Calculated properties

Ti2Co3NiSi3Ge (P1)
functional: PET-OMat-S (machine-learned potential)
bulk modulus B: 166 GPa

La2Fe2CoPtB4 (C222)
functional: DFT (r2SCAN)
bulk modulus B: 140 GPa

Nb2Rh9Zn (P4/mmm)
functional: hybrid DFT (HSE06)
bulk modulus B: 260 GPa

tetragonal As2CuPd7 (I4/mmm)
functional: DFT-PBEsol
bulk modulus B: 172 GPa

tetragonal ordered Hf0.5Ti0.5N (I4_1/amd)
functional: PET-OMat-S (machine-learned potential)
bulk modulus B: 257 GPa

tetragonal HgMg2Se4Zn (I-42m)
functional: PET-OMat-S+D3(BJ) (machine-learned potential)
bulk modulus B: 52 GPa

tetragonal CaFeNP (P4/nmm)
functional: DFT (r2SCAN)
bulk modulus B: 147 GPa

tetragonal Si2Ti2W (P4/mbm)
functional: HSE03
bulk modulus B: 198 GPa

CuAlSeTe (I212121)
functional: PET-OMat-S (machine-learned potential)
bulk modulus B: 55 GPa

tetragonal Al2SiTe (I-42d)
functional: DFT (r2SCAN)
bulk modulus B: 59 GPa

tetragonal La4O4Pb3Sn (I4mm)
functional: DFT-PBEsol
bulk modulus B: 63 GPa

tetragonal Ga4MnRu5 (P4/mmm)
functional: PET-OMat-S (machine-learned potential)
bulk modulus B: 193 GPa

orthorhombic AgPt5 (Cmmm)
functional: DFT-PBEsol
bulk modulus B: 255 GPa

monoclinic AsBi2P3Sb2 (Cm)
functional: MACE-MPA-0 (machine-learned potential)
bulk modulus B: 37 GPa

monoclinic CdSe6Sn5 (C2/m)
functional: DFT-PBEsol
bulk modulus B: 56 GPa

orthorhombic CuLa2Mg4Pt (Amm2)
functional: PET-OMAD-S (machine-learned potential)
bulk modulus B: 54 GPa